Simulation summary

[CHGNet 0.3.0 (machine-learned potential)] VInO3 [R-3]: volume = 12.0 Å³ per atom
[optB88-vdW] rock salt barium oxide: volume = 22.1 Å³ per atom
[optB88-vdW] YHfN₂ [No. 166]: volume = 12.9 Å³ per atom
[HSE06] ZrMoNiSi₃ [No. 38]: volume = 14.8 Å³ per atom